Calculated properties

Q: What does r²SCAN give for GaInNi$_{2}$Co$_{2}$Mn$_{2}$ [#115]?
A: The mean atomic volume is 13 Å³/atom.